| Crystal | Symmetry | System | Method | Result |
|---|---|---|---|---|
| Cr23C6-type Fe23B6 | - | - | G0W0@PBEsol | τe at 2 eV (G₀W₀, PBEsol starting point) 3.1 fs; electron IMFP at 2 eV from PBEsol-based G0W0 0.4 nm; electron IMFP at 5 eV from PBEsol-based G0W0 0.4 nm; τh at 2 eV (G₀W₀, PBEsol starting point) 3.0 fs; inelastic mean free path λh for holes at 2 eV from one-shot GW with a PBEsol starting point 0.2 nm; majority-to-minority electron IMFP ratio λ↑/λ↓ at 2 eV from G₀W₀ with a PBEsol starting point 11.8 |
| Zn2MoO4(SO3) | P21 | temperature: 300 | Boltzmann equation in r2SCAN | orientation-averaged phonon thermal conductivity at room temperature from r²SCAN Boltzmann transport calculations 1.22 W m-1 K-1; minimum over directions of the lattice thermal conductivity κl at room temperature from r2SCAN Boltzmann transport 1.14 W m-1 K-1; max/min LTC anisotropy at room temperature (DFT-r2SCAN + BTE) 1.18; mean phonon Γ/ω at room temperature (r2SCAN BTE) 5.31 %; relative coherence contribution to the lattice thermal conductivity at room temperature (BTE, r2SCAN) 36.59 % |
| ZrSnTe4 | P2/m | - | r2SCAN+rVV10, harmonic | lowest zone-center optical phonon frequency from r2SCAN (imaginary modes shown as negative) 31 cm⁻¹; r2SCAN frequency of the highest-lying Γ phonon before the LO-TO correction 198 cm⁻¹; min. cell-doubling phonon freq. (r2SCAN, imaginary as negative) 17 cm⁻¹; largest-magnitude imaginary frequency in the r2SCAN phonon spectrum (shown as negative, 0 if none) 0 cm⁻¹; maximum phonon wavenumber at the r2SCAN level 198 cm⁻¹; average phonon frequency ⟨ω⟩ calculated with r2SCAN 99 cm⁻¹ |
| Na4Ni3Sb2O10 | C2/m | - | r2SCAN+U | incompressibility 104 GPa |
| MgZnS2 | Pmn21 | - | DFT-HSE06 | calculated smallest direct gap 3.89 eV |
| RbEr2CuS4 | Cmcm | - | DFT-r2SCAN | κ_lat along the a axis at room temperature from the phonon Boltzmann equation in r2SCAN 4.95 W m-1 K-1; lattice contribution to the thermal conductivity along b at room temperature (Boltzmann transport, r2SCAN meta-GGA) 2.49 W m-1 K-1; lattice contribution to the c-axis thermal conductivity at room temperature from Boltzmann transport theory at the r2SCAN level 2.67 W m-1 K-1; cutoff MFP giving half of the total lattice thermal conductivity at room temperature by the BTE with the r2SCAN meta-GGA 38.6 nm; average lattice thermal conductivity κL at room temperature without isotope scattering (Boltzmann transport equation, r2SCAN) 3.41 W m-1 K-1; 4ph scattering rate Γ_4ph normalised by the total rate for heat-carrying modes at room temperature (BTE with r2SCAN force constants) 11.7 % |
| TlCuTiS3 | Cmc21 | - | r2SCAN+rVV10 | theoretical density 5.71 g/cm3; energy above the lowest-energy combination of other phases -3 meV/atom; atomization energy per atom 4.44 eV atom⁻¹ |
| YFe2Si2 | I4/mmm | - | r2SCAN+rVV10 | median-to-maximum ratio of the plasma frequencies along the three principal axes 0.73; solar-weighted absorptance of a planar surface 48 %; light transmittance τv of a layer of thickness 10 nm under daylight illumination 32 %; Q_LSP (−ε′/ε″) at 633 nm 0.00; reflectance (633 nm) 47 %; difference in reflectivity between polarization directions at a wavelength of 633 nm 7 points |
| BaSi6ON8 | Imm2 | - | DFT-HSE06 | calculated smallest direct gap 5.72 eV |
| barium monoferrite | Cmc21 | - | DFT-HSE06 | calculated smallest direct gap 4.69 eV |
| DyMgAl | P-62m | (0001)-oriented surface | DFT-r2SCAN | surface energy per unit area 1.37 J m⁻² |
| Mg2NiIn8 | P4/mmm | - | DFT-r2SCAN | absolute ratio of negative- to positive-Grüneisen mode contributions to thermal expansion at room temperature, calculated with r²SCAN 0.00 %; fully quasi-harmonic mean linear thermal expansivity at room temperature computed with r2SCAN 35.3 ×10⁻⁶ K⁻¹; Young's modulus × (r2SCAN average linear CTE at room temperature)² 25.5 J/(m³ K²) |
| Na2AuAs | Cmcm | - | DFT-r2SCAN | average volume per atom 22.3 Å3/atom |
| Y3AlS6 | Cmc21 | - | r2SCAN+rVV10 | κ_lat along the a axis at room temperature from the phonon Boltzmann equation in r2SCAN 4.09 W m-1 K-1; lattice contribution to the thermal conductivity along b at room temperature (Boltzmann transport, r2SCAN meta-GGA) 2.97 W m-1 K-1; lattice contribution to the c-axis thermal conductivity at room temperature from Boltzmann transport theory at the r2SCAN level 4.35 W m-1 K-1; cutoff MFP giving half of the total lattice thermal conductivity at room temperature by the BTE with the r2SCAN meta-GGA 55.5 nm; average lattice thermal conductivity κL at room temperature without isotope scattering (Boltzmann transport equation, r2SCAN) 3.81 W m-1 K-1; 4ph scattering rate Γ_4ph normalised by the total rate for heat-carrying modes at room temperature (BTE with r2SCAN force constants) 4.1 % |
| InAlS3 | P61 | - | r2SCAN+rVV10 | energy separation to the next conduction band at the CBM 0.36 eV; closest approach in energy of the top valence band to the next lower band around the VBM 0.00 eV; hole effective mass in the lightest direction 1.26 m_e; highest hole effective mass in any crystal direction 6.34 m_e; energy separation between the VBM and the opposite-spin valence band edge 0.00 eV; energy separation between the highest and second-highest valence bands at the VBM k-point 0.05 eV |
| InGa3N4 | Cm | - | DFT-r2SCAN | magnetic moment 0.00 μ_B/atom |